Computed values

Within r²SCAN, a Zn atom (bonded to 4 O; 2.60 Å from the defect) at interstitial H (charge -1; as a hydroxyl; nearest metals Zn at 2.3 Å, Ga at 2.4 Å, Zn at 2.6 Å, Ga at 2.7 Å and Zn at 2.7 Å) in am-InGaZnO₄ (remark: such values missed their lab check; a learned potential made the glass; the structure isn't a minimum in HSE06; it may ionize in a larger cell; metals trap two of the electrons, and in HSE06 such forms are almost never as stable as charge +1; includes a lasting rearrangement of the glass) is found to have a quadrupole coupling C_Q of ⁶⁷Zn of 17.9 MHz and a field-gradient asymmetry η of 0.44.